First-principles data

When a surface N atom (bonded to 2 Si, and to C of the adsorbate; 0.2 Å below the adsorbate-free surface's top heavy atom) beside reacted acetic acid (split into C2H3O (on N and Si) and OH (on Si)) on pristine β-Si$_{3}$N$_{4}$(0001) (coverage 0.67 per nm²) is calculated with PBEsol ΔSCF on r2SCAN+rVV10 geometries (remark: its lab check passed, but had no case like this; the surface is metastable, as it has a lower form; other products may be lower), the N 1s core ionization energy (relative to the vacuum level of the surface with no adsorbate, calibrated using one experimental peak) is 404.87 eV and the nitrogen 1s core-electron binding energy shift (ΔCEBE) from the same level in the substrate is 2.06 eV.

We ran LAK on r2SCAN geometries on Si-doped InAs (F-43m, 5.6×10²⁰ cm⁻³, 3.12% of As sites substituted) (periodic array of neutral dopants, at the undoped r2SCAN+rVV10 lattice, no spin-orbit coupling) (remark: not checked against measurements) and found that its E$_{V}$ − E$_{F}$ (undoped host with the same number of holes in jellium) is 0.175 eV.

We ran CCSD(T)//ωB97X-D3(BJ) on ion-pair production in the gas phase (e + CoCl$_{2}$(AsH$_{3}$) → CoCl(AsH$_{3}$)⁺ + Cl⁻ + e) (remark: not checked against measurements) and found that its thermochemical threshold at 0 K is 7.59 eV.

When Cu(111) with adsorbed cyclo-CH$_{2}$CH$_{2}$CH$_{2}$CH$_{2}$CH$_{2}$CH$_{2}$CHCH is calculated with detailed balance with unit sticking on rev-vdW-DF2 (remark: this method missed its lab check on binding energies), the common logarithm of the desorption rate coefficient k$_{des}$ in s⁻¹ at 200 °C is 9.1, the common logarithm of the desorption rate coefficient k$_{des}$ in s⁻¹ at 300 °C is 10.5 and the common logarithm of the desorption rate coefficient k$_{des}$ in s⁻¹ at 400 °C is 11.4.

When DB_N (Si–N–Si site) in the vicinity of the SiO$_{2}$-on-Si$_{3}$N$_{4}$ interface (4.9 Å into the amorphous Si3N4 from interface 1, total charge 0, reaction: N-H → bare N + H on a nearby anion) is calculated with r2SCAN meta-GGA (remark: one path at one site in one model; not checked against measurements), the forward barrier height is 2.08 eV, the E$_{TS}$ − E$_{FS}$ is 0.37 eV and the ΔE = E$_{final}$ − E$_{initial}$ is 1.72 eV.

When gaseous W(CO)3(NH3) (name: amminetricarbonyltungsten) is calculated with ωB97M-V//ωB97X-D3(BJ), the energy change of the cation on relaxation from the neutral geometry is -0.26 eV and the anion relaxation energy (E$_{relaxed}$ − E$_{neutral}$ geometry) is -0.17 eV.

When an O atom (bonded to 2 Ga and 1 Zn; to 1 In, 2 Ga and 1 Zn without the defect; 3.99 Å from the defect) at interstitial H (charge +1; as a hydroxyl; nearest metals Ga at 2.2 Å, Ga at 2.5 Å, Ga at 2.7 Å, In at 2.8 Å and Ga at 3.3 Å) in amorphous In-Ga-Zn oxide (In:Ga:Zn = 2:2:1) is calculated with r2SCAN meta-GGA (remark: such values missed their lab check; a learned potential made the glass), the ¹⁷O QCC (C_Q) is -4.64 MHz and the asymmetry parameter η of the electric field gradient tensor is 0.84.

We ran r2SCAN meta-GGA on the $\mathrm{Ge_{Zr}}$ defect in m-ZrO$_{2}$ (in its lowest form at each charge) (remark: not checked against measurements) and found that its lowest principal value of the force dipole tensor at defect charge q = 0 (positive when it dilates the crystal) is -15.3 eV, its middle principal value of the elastic dipole tensor P$_{ij}$ at q = 0 (positive = expands the crystal) is -4.3 eV and its largest principal value of the elastic dipole tensor in charge state 0 (positive for lattice expansion) is 1.9 eV.

We ran RPBE//r2SCAN+rVV10 on the reaction Al* + F* + HCOOH(g) → Al(HCOO)* + HF(g) at a top Al atom (originally bonded to 4 F and 2 O) on a-AlOF (in a rebuilt form of the surface, 1.39 nm² cell) (remark: not checked against measurements; one site of one small amorphous model) and found that its reaction energy of the ligand's uptake is -0.37 eV.

We ran harmonic transition-state theory on RPBE//rev-vdW-DF2 on the Rh(111) surface reaction step RhCl(PF3)2(s) + Zn(C2H5)(s) → Rh(PF3)2(s) + Zn(C2H5)Cl(s), with (s) denoting an adsorbed surface species (remark: only an estimate, as no saddle converged; a reactant or product has no intact minimum) and found that its log₁₀(k$_{1}$/s⁻¹), forward step, per site with θ = 1 for each adsorbed reactant, T = 200 °C is 7.4, its log₁₀(k$_{1}$/s⁻¹), forward step, per site with θ = 1 for each adsorbed reactant, T = 300 °C is 8.4 and its log₁₀(k$_{1}$/s⁻¹), forward step, per site with θ = 1 for each adsorbed reactant, T = 400 °C is 9.1.

We ran scalar-relativistic r2SCAN on an isolated pair of neutral Rh and Pb atoms (lowest electronic state found) and found that its energy difference ΔE between the second-lowest and lowest electronic configurations found at a separation of 1.4 Å is 0.10 eV, its energy difference ΔE between the second-lowest and lowest electronic configurations found at a separation of 1.5 Å is 0.47 eV, its energy difference ΔE between the second-lowest and lowest electronic configurations found at a separation of 1.6 Å is 0.83 eV, its energy difference ΔE between the second-lowest and lowest electronic configurations found at a separation of 2 Å is 0.49 eV, its energy difference ΔE between the second-lowest and lowest electronic configurations found at a separation of 2.2 Å is 0.16 eV and its energy difference ΔE between the second-lowest and lowest electronic configurations found at a separation of 2.4 Å is 0.02 eV.

When the neutral $\mathrm{V_{N}}$ defect in tetragonal AlTiN$_{2}$ [#141] (removed N referred to the pure element) is calculated with PBEsol on rescaled r2SCAN geometries (remark: not checked against measurements), the defect formation enthalpy ΔH$_{f}$ is 3.82 eV.

When the $\mathrm{W_{i}}$ defect in h-BN [#194] is calculated with r2SCAN+rVV10 with HSE06 band edges (remark: a lower state may be missing; spin-orbit coupling matters here, and is left out; less sure for a partly filled d or f shell; a charge may not be stable; an unsure finite-size correction; the host's gap may be too narrow), the trap level E$_{t}$ − E$_{v}$ (+3/+2) is 0.06 eV and the trap depth E$_{c}$ − E$_{t}$ (+3/+2) is 5.45 eV.

When the formation of the CO⁺/MoBr$_{2}$⁻ ion pair in electron collisions with free MoBr$_{2}$(CO) molecules is calculated with PBE0-D3(BJ)//ωB97X-D3(BJ) (remark: not checked against measurements), the thermochemical threshold at 0 K is 12.64 eV.

When the unimolecular decomposition GeOCl⁻ → O⁻ + GeCl in vacuum is calculated with ωB97M-V//ωB97X-D3(BJ) (remark: not checked against measurements), the dissociation energy at 0 K is 5.99 eV.

When the reaction OH* + EtOH → OEt* + H2O (EtOH = ethanol) on amorphous Al2O3 with 7.2 OH per nm² (1.11 nm² cell, gas at 10 Pa) is calculated with transition-state theory on rev-vdW-DF2//r2SCAN+rVV10 (remark: this method missed its lab check on sticking probabilities; one patch of a glass that a learned potential made; the slab has a lower form), the log10 of net reaction events per site per second at 150 °C, disregarding competing reactions is 1.4, the log10 of net reaction events per site per second at 250 °C, disregarding competing reactions is 1.1, the log10 of net reaction events per site per second at 350 °C, disregarding competing reactions is 0.9 and the log10 of net reaction events per site per second at 450 °C, disregarding competing reactions is 0.8.

We ran r2SCAN meta-GGA on an In atom (bonded to 6 O; 3.77 Å from the defect) at interstitial H (charge -1; as a hydroxyl; nearest metals Zn at 2.4 Å, Zn at 2.5 Å, Zn at 2.6 Å, In at 2.8 Å and Zn at 3.1 Å) in amorphous In-Ga-Zn oxide (In:Ga:Zn = 1:1:2) (remark: such values missed their lab check, which had only other elements; a learned potential made the glass; it may ionize in a larger cell; metals trap two of the electrons, and in HSE06 such forms are almost never as stable as charge +1) and found that its ¹¹⁵In quadrupole coupling C_Q (eQV_zz/h) is 175 MHz and its asymmetry parameter η of the electric field gradient tensor is 0.68.

We ran HSE06-D3(BJ)//r2SCAN+rVV10 on the reaction Hf(NO3)4 → Hf(NO3)3* + NO3* on non-crystalline TiO$_{2}$ with 4.1 surface OH groups per square nanometer (1.46 nm² cell) (remark: not checked against measurements; one patch of a glass that a learned potential made) and found that its reaction energy from the separated reactants to the adsorbed products, with the surface annealed is -1.63 eV.

We ran transition-state theory with Eckart tunneling on ωB97M-V//ωB97X-D3(BJ) on the gas-phase reaction Si(CH3)2(N(CH3)2)2 + cyclo[OSiH2OSiH2OSiH2] → Si(CH3)2(N(CH3)2)(OSiH2OSiH2OSiH2N(CH3)2) (second reactant: a molecular model of a siloxane ring of three Si; surface modeled: silica) (remark: not checked against measurements) and found that its log10 k at 100 °C (high-pressure limit, k in cm³ molecule⁻¹ s⁻¹) is -26.1, its log10 k at 200 °C (high-pressure limit, k in cm³ molecule⁻¹ s⁻¹) is -24.3, its log10 k at 300 °C (high-pressure limit, k in cm³ molecule⁻¹ s⁻¹) is -23.1 and its log10 k at 400 °C (high-pressure limit, k in cm³ molecule⁻¹ s⁻¹) is -22.2.

When the gas-phase ion-pair formation e⁻ + BEt2Cl → BEtCl⁺ + C2H5⁻ + e⁻ is calculated with ωB97M-V//ωB97X-D3(BJ) (remark: not checked against measurements), the thermochemical threshold at 0 K is 11.07 eV.

We ran RPBE on TaN [P-6m2] (WC-type structure, under a constant hydrostatic tension of 2 GPa, in tension along [2-1-10], other stresses relaxed, stress and strain counted from the hydrostatic state) and found that its true tensile stress at 30% strain is 55.2 GPa.

We ran r2SCAN+rVV10//rev-vdW-DF2 on Ni(CH3CH(CH3)NC(CH3)NC(CH3)CH3) adsorbed on Al/Ni-terminated NiAl(110) (remark: the same calculation in rev-vdW-DF2 missed its lab check) and found that its formation energy relative to Ni(s), CH$_{4}$(g), NH$_{3}$(g) and H$_{2}$(g) is 7.83 eV.

We ran r2SCAN+rVV10 on Ru substituting for Pd in freestanding pentagonal-structured monolayer PdSe$_{2}$ (remark: not checked against measurements) and found that its formation energy when neutral (from hcp Ru and fcc Pd) is 1.72 eV.

We ran optB88-vdW//rev-vdW-DF2 on the elementary step MoNI$_{3}$* → MoNI$_{2}$* + I* on β-Mo$_{2}$N(001) (Mo/N termination) (remark: this method puts whole depositions too far uphill; the program warned about an electronic state) and found that its reaction energy with each species adsorbed separately is -0.40 eV.